First-principles data

[binary-encounter-Bethe (BEB) theory on Hartree-Fock orbitals with an ωB97M-V threshold] gaseous Sn(OAc)2, name: bis(acetato)tin (remark: this method missed its lab check): maximum total electron-impact ionization cross section = 16.7 Å²
[binary-encounter-Bethe (BEB) theory on Hartree-Fock orbitals with an ωB97M-V threshold] gaseous InCl3(OMe2), name: trichloro(dimethyl ether)indium (remark: this method missed its lab check): maximum total electron-impact ionization cross section = 19.5 Å²
[binary-encounter-Bethe (BEB) theory on G0W0 levels//ωB97X-D3(BJ)] gaseous SiCl2(SH), name: dichloro(sulfanyl)silicon (remark: this method missed its lab check): maximum total electron-impact ionization cross section = 14.1 Å²
[binary-encounter-Bethe (BEB) theory on G0W0 levels//ωB97X-D3(BJ)] gaseous WOF4, name: tetrafluorooxotungsten (remark: not checked against measurements): maximum total electron-impact ionization cross section = 9.81 Å², electron impact energy at maximum σ_ion = 114 eV
[binary-encounter-Bethe (BEB) theory on G0W0 levels//ωB97X-D3(BJ)] gaseous TiOF2, name: difluorooxotitanium (remark: not checked against measurements): maximum total electron-impact ionization cross section = 7.24 Å², electron impact energy at maximum σ_ion = 108 eV
[binary-encounter-Bethe (BEB) theory on G0W0 levels//ωB97X-D3(BJ)] gaseous RhO, name: rhodium monoxide (remark: not checked against measurements): maximum total electron-impact ionization cross section = 8.58 Å², electron impact energy at maximum σ_ion = 80 eV
[binary-encounter-Bethe (BEB) theory on G0W0 levels//ωB97X-D3(BJ)] gaseous SiMe(SiH3), name: methyl(silyl)silicon (remark: this method missed its lab check): maximum total electron-impact ionization cross section = 12.3 Å²
[binary-encounter-Bethe (BEB) theory on G0W0 levels//ωB97X-D3(BJ)] gaseous [CuBr]2, name: copper monobromide dimer (remark: not checked against measurements): maximum total electron-impact ionization cross section = 14.2 Å², electron impact energy at maximum σ_ion = 105 eV
[binary-encounter-Bethe (BEB) theory on G0W0 levels//ωB97X-D3(BJ)] gaseous YBr2, name: yttrium dibromide (remark: not checked against measurements): maximum total electron-impact ionization cross section = 14.2 Å², electron impact energy at maximum σ_ion = 56 eV
[binary-encounter-Bethe (BEB) theory on Hartree-Fock orbitals with an ωB97M-V threshold] gaseous Zn(CH2Ph)Cl, name: (benzyl)chlorozinc (remark: this method missed its lab check): maximum total electron-impact ionization cross section = 20.4 Å²
[binary-encounter-Bethe (BEB) theory on G0W0 levels//ωB97X-D3(BJ)] gaseous MoCl5(AsH3), name: (arsine)pentachloromolybdenum (remark: not checked against measurements): maximum total electron-impact ionization cross section = 28.1 Å², electron impact energy at maximum σ_ion = 66 eV
[binary-encounter-Bethe (BEB) theory on G0W0 levels//ωB97X-D3(BJ)] gaseous Te(NH2)(NEt2), name: amido(diethylamido)tellurium (remark: this method missed its lab check): maximum total electron-impact ionization cross section = 22.8 Å²
[binary-encounter-Bethe (BEB) theory on G0W0 levels//ωB97X-D3(BJ)] gaseous SiF2Cl, name: chlorodifluorosilyl radical (remark: this method missed its lab check): maximum total electron-impact ionization cross section = 7.86 Å²
[binary-encounter-Bethe (BEB) theory on G0W0 levels//ωB97X-D3(BJ)] gaseous ZrCl3I, name: trichloroiodozirconium (remark: not checked against measurements): maximum total electron-impact ionization cross section = 19.4 Å², electron impact energy at maximum σ_ion = 65 eV